DFT results

Crystal; Space group; System; Method; Remark; Formation energy [eV per atom]; measured
tetragonal AgCsO; I4/mmm; -; r²SCAN; doubtful: it includes the strain energy of another functional's geometry; -0.89; -
Mn2NiCd; P4/mmm; -; PET-OMat-S (machine-learned potential); -; 0.12; -
monoclinic GeZrO4; P2_1/c; -; MACE-MPA-0 (machine-learned potential); -; -2.56; -
tetragonal Ni2Pt3Fe5; P4/mmm; -; PBEsol; -; -0.11; -
tetragonal Al2YLaO6; P4/mmm; -; PBEsol; -; -3.32; -
antifluorite sodium sulfide; Fm-3m; -; PBE; -; -1.09; formation enthalpy -372 kJ/mol (cubic, 298 K)
Pt10PbSnSi2; Pmmm; -; PET-OMAD-S (machine-learned potential); -; -0.47; -
rhombohedral Ga3AlCdMgO8; R3m; -; LDA; doubtful: it includes the strain energy of another functional's geometry; -2.33; -
tetragonal TiSi2N4; I-42d; -; PBEsol; doubtful: it includes the strain energy of another functional's geometry; -1.19; -
hexagonal MoCr2N3; P-62m; P-62m-type order, 42% pairs of dissimilar atoms; SevenNet-l3i5 (machine-learned potential); -; -0.46; -
hexagonal CuCo; P-6m2; -; PBE; doubtful: it includes the strain energy of another functional's geometry; 0.16; -
cubic tungsten diphosphide; Pa-3; -; optB86b-vdW; doubtful: it includes the strain energy of another functional's geometry; 0.37; -
MnCoF4; Cmm2; -; revPBE; doubtful: it includes the strain energy of another functional's geometry; -1.94; -
orthorhombic CrTaP; Pnma; -; PBE; -; -0.68; -
orthorhombic titanium dioxide; Pnma; -; SevenNet-0 (machine-learned potential); -; -3.08; TiO2 (phase not stated): formation enthalpy -944.7 kJ/mol (298 K)
rhombohedral AuCsF2; R-3m; -; revPBE; -; -1.52; -
trigonal PtTiS2Se2; P-3m1; -; PBE; doubtful: it includes the strain energy of another functional's geometry; -0.81; -
orthorhombic Ti2CaSrO6; Amm2; -; r²SCAN; -; -3.42; -
tetragonal Cs6O2BrI; P4/mmm; -; PBE+D3(BJ); -; -1.36; -
rhombohedral GaInSc2O6; R32; R32-type order, 100% pairs of dissimilar atoms; LDA; doubtful: it includes the strain energy of another functional's geometry; -2.89; -
monoclinic copper germanium sulfide; -; -; PBEsol+D3(BJ); -; -0.39; formation enthalpy -213.7 kJ/mol (298 K, EMF)
cubic AgSe; Fm-3m; -; LDA; -; -0.03; -
trigonal Bi2CuMgSr; P3m1; -; MACE-MPA-0 (machine-learned potential); -; -0.33; -
Ba2FeSnO6; Pmmm; -; PBE; -; -2.08; -